First-principles data

WSiC2 (P-4m2); vdW-DF-cx; ΔE_f: 0.3 eV per atom
SnAgCu2 (P-6m2); PBE; density of states within about 0.2 eV of the Fermi energy: 0.425 states/eV per atom; average Fermi velocity: 8.962 10⁵ m/s
AgCuTi2 (P3m1); SevenNet-0 (machine-learned potential) (remark: without LO-TO splitting); top zone-centre optical mode: 239 cm^-1
2H-tin disulfide (P-3m1), -3% biaxial strain in the (0001) plane; PBE+D3(BJ); hole effective mass (harmonic mean over directions): 0.527 m_0; Voigt–Reuss–Hill shear modulus: 23.93 GPa; Hill Young's modulus E_H: 60.41 GPa; C11: 153.2 GPa; C12: 43.52 GPa